First-principles data

## ScNb3C2P2 (P3m1, no. 156)
DFT (r2SCAN) results
ρ: 6.082 g/cc
mean nearest-neighbour distance: 2.326 Å
cell parameter a: 3.304 Å
unit cell dimension c: 11.83 Å
avg. NN distance at the Sc site (3 neighbors): 2.289 Å

## Ni2Au (P-3m1, no. 164)
DFT (r2SCAN) results
ρ: 13.12 g/cc
mean nearest-neighbour distance: 2.497 Å
cell parameter a: 2.708 Å
unit cell dimension c: 6.267 Å
avg. NN distance at the Ni site (12 neighbors): 2.632 Å

## cubic niobium stannide, biaxial ε∥ = +2%, (001) plane
DFT (r2SCAN) results
ρ: 8.673 g/cc
mean nearest-neighbour distance: 2.694 Å
minimum first-shell distance around Nb: 2.601 Å
longest Nb bond length in the first coordination shell: 3.311 Å
(001) out-of-plane strain: -1.890 %
expt.: unstrained Nb3Sn (Pm-3n): density = 8.92 g/cm³

## Li2PbPH (Cmcm, no. 63)
DFT (r2SCAN) results
ρ: 5.146 g/cc
mean nearest-neighbour distance: 2.183 Å
cell parameter a: 4.180 Å
b: 11.10 Å
unit cell dimension c: 7.039 Å
avg. NN distance at the Pb site (4 neighbors): 2.730 Å

## MgSc5Ni3Ag3 (Imm2)
DFT (r2SCAN) results
ρ: 5.904 g/cc
mean nearest-neighbour distance: 2.756 Å
cell parameter a: 4.614 Å
b: 13.93 Å
unit cell dimension c: 6.552 Å
avg. NN distance at the Ag site (14 neighbors): 3.025 Å

## Zr5Al2Ge3 (R-3m, no. 166)
DFT (r2SCAN) results
ρ: 5.644 g/cc
mean nearest-neighbour distance: 2.732 Å
cell parameter a: 3.748 Å
unit cell dimension c: 52.81 Å
avg. NN distance at the Ge site (6 neighbors): 2.687 Å

## CsK5Sb2 (P3m1)
DFT (r2SCAN) results
ρ: 2.622 g/cc
mean nearest-neighbour distance: 3.591 Å
cell parameter a: 6.130 Å
unit cell dimension c: 11.13 Å
avg. NN distance at the Sb site (11 neighbors): 3.819 Å

## C15 PuNi2 (Fd-3m, no. 227)
DFT (PBEsol) results
ρ: 14.15 g/cc
mean nearest-neighbour distance: 2.608 Å
cell parameter a: 6.975 Å
avg. NN distance at the Ni site (6 neighbors): 2.466 Å
expt.: density = 13.1 g/cm³ (Cu2Mg type, X-ray), a = 7.141 Å (Cu2Mg type, Pu-rich limit)

## TaW2Ti4V2 (C2/m, no. 12)
DFT (r2SCAN) results
ρ: 9.708 g/cc
mean nearest-neighbour distance: 2.641 Å
cell parameter a: 13.11 Å
b: 4.469 Å
unit cell dimension c: 5.297 Å
β (conventional cell): 111.9 deg

## VPtS4 (P2/m)
rev-vdW-DF2 results
ρ: 5.737 g/cc
mean nearest-neighbour distance: 2.383 Å
cell parameter a: 5.277 Å
b: 3.421 Å
unit cell dimension c: 6.000 Å
β (conventional cell): 90.04 deg

## GaBAs2 (R3m, no. 160)
DFT (r2SCAN) results
ρ: 5.278 g/cc
mean nearest-neighbour distance: 2.194 Å
cell parameter a: 3.698 Å
unit cell dimension c: 36.73 Å
avg. NN distance at the Ga site (4 neighbors): 2.367 Å

## DyCoGa5 (P4/mmm, no. 123)
DFT (PBEsol) results
ρ: 8.212 g/cc
mean nearest-neighbour distance: 2.578 Å
cell parameter a: 4.145 Å
unit cell dimension c: 6.708 Å
avg. NN distance at the Dy site (12 neighbors): 2.930 Å
expt.: a = 4.216, c = 6.802 Å (HoCoGa5 type)